Computed values

P42/mnm FeGa3(001) on I-42m Cu2CdSiTe4(001) by r2SCAN+rVV10 => ideal work of separation (W_sep) 1.06 J/m^2, shortest film–substrate distance 2.44 Å, interface dipole potential step ΔV 0.250 eV
1L-ZrSeS/1L-W₀.₂₅Mo₀.₇₅Te₂ by r2SCAN+rVV10 (remark: unreliable, as it has next to no gap) => interlayer binding energy 15.5 meV Å⁻², van der Waals gap 3.57 Å, potential step due to the interface dipole 0.181 eV
1L-PtSeTe/1L-ZrS₂ by HSE06 with r2SCAN's spin-orbit shift (remark: unreliable, as it has next to no gap) => calculated bandgap of ZrS₂ 1.98 eV, calculated bandgap of PtSeTe 1.13 eV
orthorhombic Co₂Si (001) on orthorhombic ScAlN₂ (100) [wurtzite (11-20)] by r2SCAN+rVV10 => shortest film–substrate distance 1.82 Å, interface dipole potential step ΔV 0.327 eV
cubic ScNiBi (100) deposited on cubic ScN (100) by r2SCAN+rVV10 with HSE06 band edges => VBO (ScNiBi relative to ScN) 0.847 eV, CBO (ScNiBi relative to ScN) 0.128 eV
ML HfS₂ supported on Cu (111) by r2SCAN+rVV10 => unrelaxed work of separation W_sep 0.943 J/m^2, equilibrium interlayer distance d_eq 2.28 Å, work function Φ of the contact 4.97 eV, shift of the vacuum level caused by the 2D overlayer 0.0274 eV
ML SnSe supported on RuO₂ (110) by r2SCAN+rVV10 with HSE06 band edges (remark: the sheet didn't stay whole; this method failed a lab check: a barrier's change between two contacts, against spectra) => n-type barrier height 1.17 eV, p-type barrier height 0.374 eV
fcc Au (111) on orthorhombic As₂O₅ (110), fit 2 by r2SCAN+rVV10 (remark: this method failed a lab check: work of separation) => ideal work of separation (W_sep) 0.912 J/m^2
orthorhombic Pd₇Se₄ (100)/orthorhombic AlGaN₂ (100) [wurtzite (11-20)] interface by r2SCAN+rVV10 with HSE06 band edges (remark: this method failed a lab check: a barrier's change between two metals on one substrate) => n-type barrier height 2.37 eV, p-type barrier height 2.02 eV
TaGa (space group Cmcm) by r2SCAN meta-GGA => net spin moment 0.00 μB per atom
R-3m Ba3V2O8(0001) on P63mc GaN(11-20) by r2SCAN+rVV10 with HSE06 band edges => VBO (Ba₃V₂O₈ relative to GaN) -2.00 eV, CBO (Ba₃V₂O₈ relative to GaN) 0.140 eV
P4/nmm NdOBr(001) on Pm-3m SrZrO3(100) by r2SCAN+rVV10 with HSE06 band edges (remark: 4f levels left out) => VBO (NdOBr relative to SrZrO₃) -1.96 eV, CBO (NdOBr relative to SrZrO₃) -1.31 eV
Ni (111)/PbWO₄ (101) (scheelite structure) by r2SCAN+rVV10 with HSE06 band edges => n-type barrier height 2.00 eV
orthorhombic CaMnO₃ (010) on tetragonal SmSF (001) by r2SCAN+rVV10 => ideal work of separation (W_sep) 1.91 J/m^2, shortest film–substrate distance 2.29 Å, interface dipole potential step ΔV -0.935 eV
cubic Rb₂O (110) on orthorhombic Sb₂Se₃ (100), fit 2 by r2SCAN+rVV10 => ideal work of separation (W_sep) 0.778 J/m^2, shortest film–substrate distance 1.91 Å, interface dipole potential step ΔV -1.82 eV
Cmc21 WP2(111) on Fm-3m Cu(111), fit 2 by r2SCAN+rVV10 => ideal work of separation (W_sep) 2.61 J/m^2, shortest film–substrate distance 2.18 Å, work function of WP₂ minus that of Cu -0.378 eV
fcc Cu (111) on cubic BaZrO₃ (100) by r2SCAN+rVV10 => shortest film–substrate distance 2.19 Å, interface dipole potential step ΔV 1.76 eV
cubic Si (111) on rhombohedral InF₃ (0001) by r2SCAN+rVV10 => shortest film–substrate distance 1.61 Å
1L-W₀.₂₅Mo₀.₇₅Se₂/1L-GaS by r2SCAN+rVV10 => interlayer binding energy 14.8 meV Å⁻², van der Waals gap 3.52 Å, potential step due to the interface dipole 0.0366 eV
cubic SrZrO₃ (100) on tetragonal Sr₂TiO₄ (001) by r2SCAN+rVV10 => ideal work of separation (W_sep) 1.33 J/m^2, shortest film–substrate distance 2.19 Å, interface dipole potential step ΔV 1.66 eV
hexagonal Ti₂AlC (0001) on tetragonal NaMgAs (001) by r2SCAN+rVV10 => shortest film–substrate distance 2.65 Å, interface dipole potential step ΔV 3.53 eV
Fe2P-type dipalladium silicide by r2SCAN meta-GGA => ΔH_f -0.68 eV atom⁻¹ [measured: formation enthalpy -240 kJ/mol, or -0.828 eV/atom (298 K)]
Pnma Ca2Si(011) on F-43m TiPtGe(110) by r2SCAN+rVV10 with HSE06 band edges => VBO (Ca₂Si relative to TiPtGe) 0.297 eV, CBO (Ca₂Si relative to TiPtGe) -0.531 eV
hexagonal WS₂ (0001) deposited on orthorhombic Ca₃GeO (011) by r2SCAN+rVV10 with HSE06 band edges => VBO (WS₂ relative to Ca₃GeO) -1.08 eV, CBO (WS₂ relative to Ca₃GeO) -0.183 eV
fcc Pt (111) on tetragonal Bi₂O₂Se (101), fit 4 by r2SCAN+rVV10 => shortest film–substrate distance 2.25 Å, interface dipole potential step ΔV 1.90 eV
fcc Cu (100) on rock-salt ErAs (100) by r2SCAN+rVV10 => ideal work of separation (W_sep) 1.96 J/m^2, shortest film–substrate distance 2.52 Å, work function of Cu minus that of ErAs 0.529 eV
ZrNI on InSe by r2SCAN+rVV10 with HSE06 band edges (remark: this method failed a lab check: barrier for holes) => VBO (InSe relative to ZrNI) -1.04 eV
a-SiO₂/a-HfO₂ interface with Ho–Zr oxide interlayer (cation ratio 50:50) by r2SCAN meta-GGA (remark: a learned potential made the glass) => ΔV_th -0.302 V, thickness added by the inserted layer 2.59 Å, formation energy per cation from the crystalline oxide 0.209 eV
fcc Pd (100) on cubic C (100) by r2SCAN+rVV10 => shortest film–substrate distance 2.00 Å
amorphous ErLaO3 on GaN by r2SCAN meta-GGA (remark: a learned potential made the glass) => density of the insulating layer 7.23 g/cm³, electronic dielectric constant of the gate insulator 3.98
trigonal TiTe₂ (0001)/cubic KCl (100) interface by r2SCAN+rVV10 with HSE06 band edges (remark: this method failed a lab check: a barrier's change between two metals on one substrate) => n-type barrier height 4.03 eV, p-type barrier height 2.56 eV
hexagonal NbN (101̄0)/tetragonal CdGeAs₂ (100) interface by r2SCAN+rVV10 with HSE06 band edges (remark: this method failed a lab check: a barrier's change between two metals on one substrate) => n-type barrier height 0.167 eV, p-type barrier height 0.286 eV